DFT results

Within ωB97M-V/SMD//B3LYP-D4, the aqueous cleavage of the In-O bond of In(OH)2(H2O)-OGa(OH)2(H2O) (a cluster model of an oxide of In, Ga, Zn or Sn, such as IGZO or ITO) by HF with H3O⁺ (3 further explicit waters, etchant at 1 mol/L, its parts already together, a path on which the metal first binds the new group) (remark: this method missed its lab check; includes the metal's uptake of water; the metal may hold too few waters; forms with a further bridge, which can be much lower, were left out) is found to have a relative electronic energy of the pre-reactive complex (separated reactants set to zero) of -202.9 kJ mol⁻¹, an electronic energy of the first saddle point (In–F bond formation) measured from the separated reactants of -176.2 kJ mol⁻¹, a ΔE_elec (separated reactants → INT, bond intact, new metal-bound group other than H2O) of -219.3 kJ mol⁻¹, an electronic energy of the indium–oxygen bond cleavage transition state (TS2) referenced to the infinitely separated reactants of -164.2 kJ mol⁻¹ and a ΔEel(separated reactants → product complex) of -198.6 kJ mol⁻¹.
Within HSE06+D3(BJ)//r²SCAN+rVV10, a 4-atom Pt cluster on clean beta-phase Si3N4(0001) (lowest form found, unreacted with the surface) (remark: the same calculation in r2SCAN+rVV10 missed its lab check; the surface is metastable, as it has a lower form) is found to have an Eb = [n E_adatom/slab − E_cluster/slab − (n − 1) E_slab]/n of 0.11 eV, an energy released per atom on forming the adsorbed cluster from free gas-phase atoms (positive if exothermic) of 5.39 eV and an energy to split into supported clusters of 2 and 2 atoms of -0.39 eV.
Within LAK on r²SCAN geometries, a Zn atom (bonded to 4 O; 3.62 Å from the defect) at an O vacancy (charge 0; the missing O was bonded to 2 In and 1 Ga; nearest metals Ga at 1.2 Å, In at 1.8 Å, In at 2.6 Å, Ga at 3.3 Å and Zn at 3.6 Å) in low-density a-InGaZnO4 (ρ = 5.53 g/cm³) (remark: such values missed their lab check; a learned potential made the glass) is found to have a ⁶⁷Zn NMR quadrupolar coupling parameter C_Q of 20.3 MHz.
O at an interstitial site in amorphous In-Ga-Zn oxide (In:Ga:Zn = 5:1:6 at. ratio) (at a site where it rests at charge 0 as a peroxide ion, with O bonded to Zn at 2.15 Å, In at 2.26 Å, Zn at 2.45 Å, and O bonded to Zn at 2.01 Å, In at 2.23 Å, Ga at 2.32 Å, Fermi level at the conduction band minimum, against ½O2) was studied in HSE (remark: a learned potential made the glass; not checked against measurements, and a related check on crystals missed; a single hole may be bound too weakly; one site in one model; includes a lasting rearrangement of the glass), where its charged-state formation energy (q = -1) equals 1.00 eV.
Within r²SCAN-D4//ωB97X-D3(BJ), the vapor-phase elimination of atomic O from RuOCl2 to give RuCl2 (remark: not checked against measurements; a ground state's spin is unsure) is found to have a 0 K bond dissociation energy of 4.60 eV.
Within scalar-relativistic ωB97M-V, an isolated neutral F–Au atom pair (lowest electronic state found, relative to the separate atoms) (remark: not checked against measurements) is found to have an interatomic potential at 1.2 Å of 24.01 eV, an interatomic potential at 1.3 Å of 12.54 eV, an interatomic potential at 1.4 Å of 5.598 eV, an interatomic potential at 1.5 Å of 1.486 eV, an interatomic potential at 1.6 Å of -0.878 eV and an interatomic potential at 1.8 Å of -2.809 eV.
wurtzite AlN doped with 25% In on the cation sites (stress-free, one quasi-random Al36In12N48 cell) was studied in GGA-PBEsol (remark: not checked against measurements), where its lattice constant a equals 3.213 Å and its cell length c equals 5.171 Å.
Within transition-state theory with Eckart tunneling on ωB97M-V//ωB97X-D3(BJ), the gas-phase reaction MoH2Cp2 + SiH3OSiOSiH3 → MoH(SiH(OSiH3)2)Cp2 (second reactant: a molecular model of a twofold Si, which is a silylene; surface modeled: silica) (remark: not checked against measurements) is found to have a log₁₀[k∞(100 °C)/(cm³ molec⁻¹ s⁻¹)] of -17.5, a log₁₀[k∞(200 °C)/(cm³ molec⁻¹ s⁻¹)] of -17.2, a log₁₀[k∞(300 °C)/(cm³ molec⁻¹ s⁻¹)] of -16.9 and a log₁₀[k∞(400 °C)/(cm³ molec⁻¹ s⁻¹)] of -16.7.
gaseous RhH2F (name: fluorodihydridorhodium) was studied in ωB97M-V//ωB97X-D3(BJ), where its proportion of Rh 4d character in the extra electron's orbital in the optimised anion structure equals 86 %, its proportion of Rh 5s character in the extra electron's orbital in the optimised anion structure equals 7 %, its proportion of F 2p character in the extra electron's orbital in the optimised anion structure equals 6 % and its excess-electron orbital RMS radius (optimised anion) equals 1.2 Å.
A Zn atom (bonded to 5 O; 2.45 Å from the defect) at interstitial H (charge -1; as a hydroxyl; nearest metals Zn at 2.3 Å, Zn at 2.5 Å, Zn at 2.6 Å, In at 2.9 Å and Zn at 2.9 Å) in In-Ga-Zn oxide (amorphous, 1:1:2 metal atomic ratio) was studied in r²SCAN (remark: not checked against measurements; a learned potential made the glass; it may ionize in a larger cell; metals trap two of the electrons, and in HSE06 such forms are almost never as stable as charge +1; includes a lasting rearrangement of the glass; without the cell's charged background, about 0.2 eV higher per unit of positive charge; with the core hole its sign may differ), where its initial-state Zn 1s core-level binding energy shift relative to the Zn average in the defect-free film equals 0.27 eV and its initial-state Zn 1s core-level shift (CLS) from the same atom's binding energy in the pristine structure equals 0.20 eV.
Within scalar-relativistic r²SCAN, an isolated pair of neutral H and Ir atoms (lowest electronic state found, positive if the Ir end is positive) is found to have a dipole moment μ at an interatomic distance of 0.7 Å of 0.53 D, a dipole moment μ at an interatomic distance of 0.8 Å of 0.63 D, a dipole moment μ at an interatomic distance of 0.9 Å of 0.66 D, a dipole moment μ at an interatomic distance of 1 Å of 0.80 D, a dipole moment μ at an interatomic distance of 1.1 Å of 0.92 D and a dipole moment μ at an interatomic distance of 1.2 Å of 1.02 D.
Within ωB97M-V//r²SCAN+rVV10, the etch step (*Si)2Si(OH)2 + H2O(g) → (*Si)Si(OH)3 + *SiH (H2O breaking the Si-Si back bond; once the site has reacted with 1 H2O) on Si(100)-(2×1) surface with every surface dimer terminated by one H per atom (1.18 nm² cell) (remark: not checked against measurements) is found to have a pre-reaction adsorption energy, negative for a bound state of -0.46 eV and an energy of reaction, separated reactants to product of -0.99 eV.
Within vdW-DF2, N2H4 adsorbed on TiN(111), with a full layer of NH in the places of the next N (coverage 1.08 per nm², intact) (remark: not checked against measurements; an idealized termination) is found to have an E_slab+ads − E_slab − E_ads,free of -0.30 eV.
Within r²SCAN+rVV10, polar orthorhombic (Pca21) ZrO2 with Sc on 6.25% of the cation sites and compensating vacancies on 1.56% of the O sites ((001) film at +2% biaxial strain, one quasi-random Zr30Sc2O63 cell, uniform polarization reversal with oxygen crossing the cation planes, through Pbcm) is found to have an average anion displacement relative to the cations of 0.741 Å and an effective anion charge averaged over the switching path of -2.07 e.
The reaction Si-N + H2O → Si-OH + H-N of one molecule with one Si-N bond in amorphous SiBCN with 8% H (modelled as Si28B24N54C8H10) (at one 1.81 Å bond picked for a low product, with the attacked Si bonded to 4 N, and the leaving N to 2 B and 1 Si at angles of 98° and 110° to the bond, in the product) was studied in r²SCAN+rVV10 (remark: the glass is a bond-switching model; the molecule splits at another bond first), where its Si(attacked)–N(leaving) distance equals 3.72 Å, its distance between the attacked Si and the O of the molecule equals 1.65 Å, its r(O_mol···H_transferred) equals 5.62 Å and its N(leaving)–H(transferred) distance equals 1.02 Å.
In replacing Hf neighboring an O vacancy in monoclinic hafnium oxide (on the O site with 3 Hf neighbours at a mean 2.08 Å, net spin 0 μB at charge +1 and 1 μB at charge 0) was studied in DD-r²SCAN (remark: one charge is never the lowest (negative U); the host also self-traps holes; such barriers missed their lab check, and real ones can be far lower), where its classical hole capture barrier at charge 0 from the configuration coordinate diagram equals 1.67 eV and its ΔEb for h⁺ capture (Marcus), initial charge state 0 equals 1.35 eV.
An O atom (bonded to 1 Ga and 3 Zn; 3.55 Å from the defect) at interstitial H (charge -1; as H on metal; nearest metals Zn at 1.7 Å, Zn at 1.9 Å, Zn at 2.3 Å, Zn at 2.8 Å and Zn at 3.0 Å) in a-Ga-Zn-O (cation ratio Ga:Zn = 1:1) was studied in LAK on r²SCAN geometries (remark: such values missed their lab check; a learned potential made the glass; usually not the lowest form at this charge; includes a lasting rearrangement of the glass), where its oxygen-17 quadrupolar coupling C_Q equals -3.17 MHz.
The reaction O-[C3H9Si]* + Ru(EtCp)2 → O-Ru(EtCp)* + [C3H9Si]EtCp (Ru(EtCp)2 = bis(ethylcyclopentadienyl)ruthenium) at a full inhibitor layer of hexamethyldisilazane (bound by SiMe3(NHSiMe3) + H* → SiC3H9* + SiC3H11N; 2.8 per nm²), less one molecule per cell, on OH-terminated amorphous SiO2 (4.1 OH nm⁻²) (1.45 nm² cell, gas at 10 Pa) was studied in transition-state theory on ωB97M-V//r²SCAN+rVV10 (remark: not checked against measurements; a higher saddle may lie on the way; from a constrained structure, not a true saddle; one patch of a glass that a learned potential made; the separated products may be too high; the slab has a lower form; with estimated vibrations), where its log10 of the net rate per site in s⁻¹ at 150 °C, for this reaction in the absence of competing ones equals -40.2, its log10 of the net rate per site in s⁻¹ at 250 °C, for this reaction in the absence of competing ones equals -33.1 and its log10 of the net rate per site in s⁻¹ at 350 °C, for this reaction in the absence of competing ones equals -28.3.
A N vacancy in zincblende boron nitride (charge +1, atom: B with 3 N at 1.52 Å, 1.7 Å from the defect) was studied in r²SCAN (remark: the vacancy's electrons may be shared out unevenly), where its ground-state Bader charge of B equals 1.88 e and its change in B Bader charge relative to the perfect crystal equals -0.31 e.
Within rev-vdW-DF2, BN adsorbed on Rh(211) (remark: this method missed its lab check) is found to have a formation energy referenced to gas-phase BH3, NH3 and H2 of -1.96 eV.
substitutional iridium on an tantalum site in a-Ni50Ta50 (mean over sites) was studied in r²SCAN (remark: not checked against measurements; a learned potential made the glass; only 2 sites gave a value), where its substitutional energy with respect to bulk iridium and bulk tantalum equals -1.16 eV.
Within HSE, regular network Zn-O bond near the interface of a-InGaZn4O7 with an a-HfO2 overlayer (0.2 Å into the amorphous HfO2 from interface 1, total charge 0, reaction: Zn-O + H2 → Zn-H + H-O) (remark: one path at one site in one model; an end point may not be fully relaxed; not checked against measurements) is found to have an energy of the transition state with respect to the neutral site plus free H2 of 2.23 eV and a final-state energy relative to the isolated neutral site and gas-phase H2 of 1.18 eV.
one Pd adatom on free-standing monolayer h-BN with a four-atom hole (one N and its three neighbours) whose 6 rim atoms are replaced by O (at the transition state for passing through) was studied in r²SCAN+rVV10, where its E_def of the sheet equals 0.01 eV.
one Ni atom on free-standing monolayer 1H-MoSe2 with O in place of one Se of the upper face was studied in HSE06+rVV10 on r²SCAN+rVV10 geometries (remark: the same calculation in r2SCAN+rVV10 missed its lab check; the path crosses beside the opening), where its energy of the transition state for crossing the sheet, with the free atom as zero equals -0.62 eV and its transition-state energy for passing through the sheet, relative to an adatom on the pristine sheet equals 1.35 eV.
one Re atom on free-standing monolayer 1H-TaS2 with one S vacancy in the upper face was studied in rev-vdW-DF2 (remark: the same calculation in r2SCAN+rVV10 missed its lab check; a second code binds it more weakly), where its maximum binding energy over all sites, relative to the free atom (positive = bound) equals 5.64 eV and its energy of the transition state for crossing the sheet, with the free atom as zero equals -3.36 eV.
Within HSE06 on r²SCAN geometries, slip by 1/2[1-10] on (111) in gallium arsenide (GaAs) (#216) (in the shuffle set, under 3% tensile strain along the plane's normal, counting the work against that constant stress) (remark: not checked against measurements; the cell has little or no gap) is found to have a γus (normal and lateral relaxation) of 1252 mJ/m².
Within r²SCAN+rVV10, the reaction BH2* → BH* + H* (decomposition of an adsorbed fragment; the group's H moves to a surface Si atom that is three or more bonds from its site, and its B atom bonds to a surface Si atom that is two bonds from its site) at the two atoms of one dimer (Si-BH2 and Si-H) on otherwise clean 2×1-reconstructed Si(001) with one P atom at the closest like top site that shares no bond with the site (2.36 nm² cell) (remark: a bare dimer is flat rather than buckled in some state; its electronic state is in doubt; the surface rearranged as it relaxed) is found to have a change in activation barrier due to zero-point energy of -0.12 eV.
Within r²SCAN+rVV10, wurtzite Al0.75Sc0.25N with substitutional Ca on 12.5% of cations, charge-compensated by N vacancies on 4.17% of the N sublattice (stress-free, one quasi-random Al30Sc12Ca6N46 cell, lowest unconstrained path found for polarization reversal in 48 formula units) (remark: not checked against measurements) is found to have an energy barrier for polarization reversal of 59.2 meV per formula unit.
Within a collision-limit estimate on ωB97M(2)//PBE0-D3(BJ), the gas-phase reaction AlCl2(OtBu) → AlCl(OtBu) + Cl (remark: not checked against measurements) is found to have an upper bound on log10(k∞/s⁻¹) at 200 °C of -36.6, an upper bound on log10(k∞/s⁻¹) at 300 °C of -27.2 and an upper bound on log10(k∞/s⁻¹) at 400 °C of -20.7.
surface decomposition of SiF2I2* to SiF2I* + I* on the Si termination of NbSi2(10-12) was studied in r²SCAN+rVV10//rev-vdW-DF2 (remark: not checked against measurements), where its energy of reaction with all species adsorbed separately equals -1.63 eV.
Pca2_1 ZrO2:(Gd,Sc) with 6.25% Gd and 6.25% Sc on the cation sublattice and 3.12% charge-compensating V_O on the O sublattice (stress-free, one quasi-random Zr28Gd2Sc2O62 cell, uniform polarization reversal with the polar and spacer layers swapping roles) was studied in HSE06 on r²SCAN+rVV10 geometries (remark: a more distorted form of the stress-free polar phase is lower; 4f levels left out), where its calculated energy gap (at the transition state) equals 5.3 eV.
Cu at an interstitial site in HZO (HfZrO4) (#2) (an ordered alloy, with the pure elements as reservoirs) was studied in rev-vdW-DF2 with HSE06 band edges (remark: a lower state may be missing; not checked against measurements), where its midgap formation energy equals 2.25 eV and its defect charge state q (EF at midgap) equals 1 e.